formula  symmetry  functional  remark  average electron effective mass [m_0]
Mg6 Se3 Te4 Zn1  No. 160  r2SCAN-L  -  0.19
K2PtF6  Fm-3m  DFT (r2SCAN)  -  1.83
F7 Rb1 Sc2  No. 65  r2SCAN+D3(BJ)-ATM  -  2.49
ordered Mg0.4Hg0.2Zn0.4Te  No. 160  DFT (r2SCAN)  -  0.11
ordered In0.5Ga0.5S0.25Te0.5Se0.25  No. 6  r2SCAN+D3(BJ)  doubtful  0.20
Be1 Cd2 Mg1 Se4  No. 6  DFT (LDA)  -  0.11
Cu3 Na1 S4 Ti1  No. 215  DFT (r2SCAN)  -  1.63
Be1 Mg2 Te5 Zn2  No. 160  DFT (PBEsol)  -  0.13